compound & symmetry & system & theory & remark & result \\
\hline
one Ar atom on free-standing graphene with a six-atom hole (one ring) & - & - & rev-vdW-DF2 on r²SCAN+rVV10 geometries & r2SCAN+rVV10 missed its lab check on the few such cases measured & physical adsorption energy (negative = energetically favorable) -0.095 eV \\
gas-phase insertion reaction of SiH$_2$ with BBr$_3$ giving BBr$_2$SiH$_2$Br & - & - & ωB97M-V//ωB97X-D3(BJ) & - & enthalpy of reaction at 298 K -232.4 kJ/mol; Gibbs free energy of reaction at 100 °C and 1 bar -178.5 kJ/mol; Gibbs free energy of reaction at 200 °C and 1 bar -163.3 kJ/mol; Gibbs free energy of reaction at 300 °C and 1 bar -148.1 kJ/mol; Gibbs free energy of reaction at 400 °C and 1 bar -133.0 kJ/mol \\
amorphous Si$_{44}$N$_{62}$H$_{26}$ (a model of SiN:H at 20 at.% H concentration) & - & reaction Si-N + CH3OH → Si-OCH3 + H-N of one molecule with one Si-N bond, at one 1.79 Å bond picked for a low transition state and for a low product, with the attacked Si bonded to 1 H and 3 N, and the leaving N to 1 H and 2 Si at angles of 109° and 136° to the bond & rev-vdW-DF2 on r²SCAN+rVV10 geometries & not checked against measurements; the glass is a bond-switching model; includes a lasting rearrangement of the glass & ΔE(free molecule + empty glass → pre-reaction complex) 0.33 eV \\
ordered Hf$_{0.5}$Zr$_{0.5}$O$_2$ & Pc & N$_{i}$, polar orthorhombic phase, Hf and Zr in alternate (001) planes, charge +2, spin 1/2, about C1 symmetry, nucleus: Hf with 7 O at 2.07 to 2.30 Å, 3.09 Å from the atom with the most spin & r²SCAN on HSE06 geometries & the isotropic part lacks core polarization & ¹⁷⁷Hf isotropic hyperfine parameter a$_{iso}$ 25.4 MHz; ¹⁷⁷Hf dipolar HFC A$_{dip}$ (A∥ = A$_{iso}$ + 2A_dip) 3.31 MHz \\
clean TiN (100) facet & - & reaction SiMe(NMe2)3 → C7H20N3Si* + H* (by C-H scission, on the surface's metal atoms; SiMe(NMe2)3 = tris(dimethylamino)(methyl)silane), surface cell area 1.16 nm² & rev-vdW-DF2//r²SCAN+rVV10 & r2SCAN+rVV10 missed its lab check on barriers & transition-state energy relative to the adsorbed state 1.66 eV; transition-state energy referenced to the reactants at infinite separation 0.66 eV \\
the reaction SiH3OC(CH3)(CHC(CH3)(O))* → acac* + SiH3* on Ni(111) & - & acac: acetylacetonate & optB88-vdW//rev-vdW-DF2 & the same calculation in rev-vdW-DF2 missed its lab check; a lower, chelated state may have been missed; the path may rise further; it probably has a faster way to split; only an estimate, as no saddle converged & activation energy from the adsorbed reactant 0.20 eV \\
C_Pt in PtSi(011) (Si-terminated, site depth 1.0 Å) & - & C relaxes to an off-site position, axes chosen so that b < a < c & r²SCAN+rVV10 on rescaled rev-vdW-DF2 geometries & the same calculation in rev-vdW-DF2 missed its lab check on pure metals & ΔE$_{sub}$ for C replacing Pt, with μ(C) = E(CH$_4$, gas) − 2 E(H$_2$, gas) and μ(Pt) = E(solid Pt) per atom 4.24 eV; segregation energy relative to the equivalent site 4.0 Å below the surface (negative if this site is favored) 0.08 eV \\
stepped (0001) surface of 4H-SiC (bilayer step height), all other surface sites capped by H & - & reaction SiCl3CH3(g) → SiCl2CH3* + Cl* (dissociative adsorption) at two neighbouring atoms of a step's edge (bare C and bare C), 2.62 nm² supercell & transition-state theory on HSE06-D3(BJ)//r²SCAN+rVV10 & r2SCAN+rVV10 missed its lab check on barriers; a spin crossing wasn't calculated; the saddle may be that of another motion & lg(r/s⁻¹) per free surface site, gas → TS, 1 Torr, 1100 °C -2.4; lg(r/s⁻¹) per free surface site, gas → TS, 1 Torr, 1350 °C -1.9; lg(r/s⁻¹) per free surface site, gas → TS, 1 Torr, 1600 °C -1.5; log10 k (s⁻¹) for barrier crossing from the adsorbed state, 1100 °C 6.4; log10 k (s⁻¹) for barrier crossing from the adsorbed state, 1350 °C 7.1; log10 k (s⁻¹) for barrier crossing from the adsorbed state, 1600 °C 7.6 \\
a shorted capacitor of wurtzite GaN (0001) between N-ended HfN(111) electrodes & - & 8 cation planes thick, rock-salt HfN strained to fit the film, abrupt single-domain model & r²SCAN+rVV10 & not checked against measurements & lower principal value of the electrode's lattice-mismatch strain when fitted to the film (positive if stretched) -0.3 %; maximum principal strain of the electrode matched to the film (tensile positive) -0.3 % \\
gas-phase dissociative electron attachment e⁻ + SiEt(NMe2)3 → SiEt(NMe2)2 + NMe2⁻ & - & - & PBE0-D3(BJ)//ωB97X-D3(BJ) & not checked against measurements & thermochemical reaction threshold ΔE(0 K) 3.53 eV \\
clean Cu(111) surface & - & tetrakis(dimethylamido)hafnium adsorbed on a full inhibitor layer of 1-hexyne (bound by BuCCH → C6H9* + ½ H2; 6.1 per nm²), less one molecule per cell,, surface cell area 1.48 nm² & optB88-vdW//r²SCAN+rVV10 & not checked against measurements; the reference layer relaxed to a lower form & ΔE$_{ads}$ for the molecularly adsorbed state (negative = stable) -1.09 eV \\
dibarium nitride & R$\bar{3}$m & geometry optimized at the r²SCAN level & r²SCAN + spin-orbit coupling + Boltzmann transport with a constant mean free path & not checked against measurements; without dispersion, so weakly bound layers or chains may lie too far apart & orbital contribution to the transverse MR ratio (3-axis avg., B·λ = 100 T·nm) 0.66 %; orbital contribution to the transverse MR ratio (3-axis avg., B·λ = 1000 T·nm) 32 %; longitudinal orbital MR (three-axis average, field × mean free path = 100 T nm) 0.47 %; longitudinal orbital MR (three-axis average, field × mean free path = 1000 T nm) 20 % \\
gas-phase reaction RuHF4 → RuF3 + HF & - & - & ωB97M-V//PBE0-D3(BJ) & not checked against measurements; a lower saddle may have been missed & one-step enthalpic barrier at 298 K 59.8 kJ/mol; one-step Gibbs energy of the transition state relative to the reactants at 298 K and 1 bar 56 kJ/mol; one-step Gibbs energy of the transition state relative to the reactants at 500 K and 1 bar 54 kJ/mol; one-step Gibbs energy of the transition state relative to the reactants at 700 K and 1 bar 52 kJ/mol \\
L10 MgIn & - & (111) single crystal, transport along [1$\bar{1}$0], fully diffuse surface scattering (p = 0) & r²SCAN + a Boltzmann size-effect model & not checked against measurements; its bulk resistivity comes from a calculation that missed its lab check & electrical resistivity at T = 295 K for a square cross-section interconnect line with 5 nm width 25.6 μΩ·cm; electrical resistivity at T = 295 K for a square cross-section interconnect line with 10 nm width 15.0 μΩ·cm; electrical resistivity at T = 295 K for a square cross-section interconnect line with 20 nm width 9.75 μΩ·cm \\
diamond cubic Si & Fd-3m & S on Si's site next to a vacancy of Si, charge +1, spin 1/2, about Cs symmetry, nucleus: Si with 4 Si at 2.34 to 2.38 Å, 5.91 Å from the atom with the most spin, mean of 2 alike & HSE06 & - & integrated spin magnetization in the atom's Voronoi volume 0.025 electrons; atomic s spin population ρ$_s$ (PAW sphere) 0.002 electrons; local p-channel spin population (PAW-sphere projection) 0.010 electrons \\
aqueous cleavage of the Zn-O bond of Zn(OH)(H2O)2-OSn(OH)3 (a cluster model of an oxide of In, Ga, Zn or Sn, such as IGZO or ITO) by oxalic acid & - & 3 additional explicit H₂O, etchant at 1 mol L⁻¹, path starting with binding of the new group at the metal center & LC-ωPBE-D3(BJ)/SMD//B3LYP-D4 & this method missed its lab check; includes the metal's uptake of water; the metal may hold too few waters; forms with a further bridge, which can be much lower, were left out & complexation free energy at 25 °C (reactant complex minus separated reactants) -121.3 kJ/mol; G$_{rel}$ of the 1st TS (forming Zn–O bond, 25 °C, zero at separated reactants) -107.6 kJ/mol; free energy of intermediate 1 (bond not yet cleaved, new ligand other than water bound to the metal) at 25 °C with respect to the separated reactants -138.8 kJ/mol; second-intermediate free energy referenced to the free reactants (bond not yet broken, entering group other than water bonded to the metal, 25 °C) -130.3 kJ/mol; TS3 free energy vs. free reactants (Zn-O bond rupture, 25 °C) -111.6 kJ/mol; G$_{rel}$ of the product complex (25 °C, reference: infinitely separated reactants) -120.1 kJ/mol \\
zincblende gallium monoarsenide & F$\bar{4}$3m & Re$_{Ga}$, total magnetic moment 1 μB for q = +1 and 0 μB for q = 0 & HISS & - & mass-weighted displacement ΔQ between charge states +1 and 0 1.07 amu^½ Å; maximum ionic displacement between the +1 and 0 charge states 0.04 Å \\
atomic N coadsorbed with 7.9 preadsorbed F atoms per nm² on Ru(0001) & - & supercell area of 1.02 nm² & rev-vdW-DF2 & - & shortest N–Ru bond length between adsorbate and surface 1.91 Å \\
a-GaZnO (Ga:Zn = 1:5) & - & O atom (bonded to 2 Ga and 1 Zn; 3.29 Å from the defect) at interstitial H (charge -1; as H on metal; nearest metals Zn at 1.7 Å, Zn at 2.0 Å, Zn at 2.2 Å, Zn at 3.0 Å and Ga at 3.2 Å) & r2SCAN & not checked against measurements; a learned potential made the glass; usually not the lowest form at this charge; without the cell's charged background, about 0.2 eV higher per unit of positive charge; with the core hole its sign may differ & O 1s XPS binding energy shift (initial-state approximation) referenced to the mean of all O sites in the defect-free film 0.12 eV; O 1s binding energy shift without final-state effects, relative to the same atom in the absence of the defect -0.06 eV \\
the reaction MoHCp(CO)3* → MoH(CO)3* + (Cp)* on Mo(110) & - & - & optB88-vdW//rev-vdW-DF2 & this method puts whole depositions too far uphill & reaction energy for separately adsorbed reactants and products -0.07 eV \\
CuAu-I Ga$_{0.5}$Al$_{0.5}$As & - & Si$_{i}$, alloy with ordered site occupancies & G0W0 from r²SCAN + r²SCAN relaxation energies & a lower state may be missing; not converged with the cell's size; not checked against measurements & transition level ε(0/2+) measured from the VBM 0.97 eV \\
α-quartz SiO2 & P3221 & Cd on Si's site & r²SCAN with HSE06 band edges & a further charge may be stable & maximum stable charge state 0.00 e; lowest stable defect charge state -2 e \\
β-Si$_3$N$_4$(0001) with surface group densities of 6.0 nm⁻² for OH and 6.0 nm⁻² for NH & - & etch step (*N)2(*NH)SiF + HF(g) + HF(g) → (*N)2SiF2···*NH2 + HF(g) (HF adding across the Si-N back bond (to *NH), with a second HF as the proton's relay), cell area 1.50 nm² & transition-state theory on RPBE//r²SCAN+rVV10 & r2SCAN+rVV10 missed its lab check on barriers; a higher saddle may lie on the way; the products lie above the transition state; the surface is metastable, as it has a lower form & log₁₀ of the surface reaction rate constant k (s⁻¹) from the adsorbed state at 25 °C -5.9; log₁₀ of the surface reaction rate constant k (s⁻¹) from the adsorbed state at 250 °C 1.5; log₁₀ of the surface reaction rate constant k (s⁻¹) from the adsorbed state at 600 °C 5.4 \\
substitutional Cl at the O site in low-density amorphous InGaZnO$_4$ (ρ = 5.24 g/cm³) & - & at the oxygen site bound to gallium at 1.84 and 1.84 Å and to zinc at 2.04 Å before defect formation & r2SCAN & a learned potential made the glass; not checked against measurements; one site in one model; in a larger cell the conduction band may take its electrons & transition level ε(-/+) measured down from the CBM -0.90 eV \\